When cubic Bi$_{12}$ZnO$_{20}$ [I23, no. 197] is calculated with r2SCAN meta-GGA, the saturation magnetization is 0.035 T and the spin polarization ratio at the Fermi level is -56 %.
We ran r2SCAN meta-GGA on hexagonal Ho$_{5}$In$_{3}$ [P6$_{3}$/mcm, no. 193] and found that its mean atoms-in-molecules (AIM) charge on Ho is 1.19 e and its mean atoms-in-molecules (AIM) charge on In is -1.99 e.
We ran r²SCAN+rVV10 on C15H8BrCl2FO [Pc] and found that its energy above hull (E$_{hull}$) is 278 meV/atom, its cohesive energy is 5.18 eV/atom and its ρ$_{calc}$ is 1.80 g/cm^3.
When Ca4Cu [C2/m] is calculated with r2SCAN meta-GGA, the cell volume per atom is 35.0 Å³/atom.
When orthorhombic Mg$_{2}$Ag$_{3}$Al [Cmmm, no. 65] is calculated with r2SCAN meta-GGA, the Fermi-level density of states is 0.22 per eV per atom.
When WRu3 [Pm-3m] is calculated with r2SCAN meta-GGA, the L* is 85, the redness (a*) is -2, the CIELAB b* (+ yellow, − blue) is 0.00 and the C* is 2.
When monoclinic La$_{4}$Ni$_{2}$Hg$_{3}$ [P2/m, no. 10] is calculated with r2SCAN meta-GGA, the L* is 80, the redness (a*) is -1, the CIELAB b* (+ yellow, − blue) is 6 and the C* is 7.
We ran r2SCAN meta-GGA on tetragonal Sc$_{2}$Ir$_{5}$InB$_{2}$ [P4/mbm, no. 127] and found that its Fermi-level density of states is 0.14 per eV per atom.
When Y2Ni3CuAs4 [P-4m2] is calculated with r2SCAN meta-GGA, the unscreened Drude plasma frequency ħω_p is 3.59 eV, the minimum principal-axis bare plasma energy ħω_p,min is 3.07 eV, the energy of the lowest plasmon mode is 17.54 eV, the solar absorptance at zero transmittance is 45 %, the VLT (10 nm film) is 25 % and the bandwidth of hyperbolic dispersion is 0.00 eV.
We ran r2SCAN meta-GGA on Pb4Sn3WO13 [R3m] and found that its energy above hull (E$_{hull}$) is 0.0 meV/atom, its cohesive energy is 4.91 eV/atom, its ρ$_{calc}$ is 8.74 g/cm^3 and its formation energy with SOC is -1.706 eV/atom.
We ran r2SCAN meta-GGA on La5O4(SeO3)2Br3 [C2/m] and found that its DOS effective mass m$_{d}$* of the conduction band is 2.2 m₀, its conduction-band effective DOS at 300 K is 8.1e+19 per cm³, its spacing of the two lowest CBs is 0.35 eV, its effective mass (holes) is 6.3 m₀, its valence-band density-of-states effective mass is 7.5 m₀ and its VB effective density of states at 300 K is 5.1e+20 per cm³.
We ran r2SCAN meta-GGA on rhombohedral Y$_{2}$MgPtO$_{6}$ [R3, no. 146] and found that its bulk modulus is 129 GPa.
When trigonal TlCaAsI$_{6}$ [P312, no. 149] is calculated with r²SCAN+rVV10, the V$_{zz}$(As) is 0.169 ×10²¹ V/m², the As quadrupolar asymmetry parameter η$_{Q}$ is 0.00, the size of the As NMR quadrupolar coupling C$_{Q}$ is 1.27 MHz, the highest As NQR frequency is 0.636 MHz, the V$_{zz}$(I) is 46.2 ×10²¹ V/m² and the I quadrupolar asymmetry parameter η$_{Q}$ is 0.45.
When monoclinic AgGeO(AsO$_{4}$) [C2/c, no. 15] is calculated with r2SCAN meta-GGA, the electron effective mass m$_{e}$* along the b direction is 0.29 m₀, the effective electron mass at 5° to the ab-plane normal is 0.31 m₀ and the effective mass of electrons at an angle of 5° to the crystallographic a axis is 0.37 m₀.
We ran r2SCAN meta-GGA on tetragonal CaIr$_{2}$Ga$_{2}$ [P4/nmm, no. 129] and found that its mean atoms-in-molecules (AIM) charge on Ca is 1.46 e, its mean atoms-in-molecules (AIM) charge on Ir is -1.23 e and its mean atoms-in-molecules (AIM) charge on Ga is 0.50 e.
When tetragonal Ni$_{2}$RhSb [P4/mmm, no. 123] is calculated with r2SCAN meta-GGA, the interband imaginary permittivity ε″ at 3 eV is 12 and the interband imaginary permittivity ε″ at 5 eV is 8.5.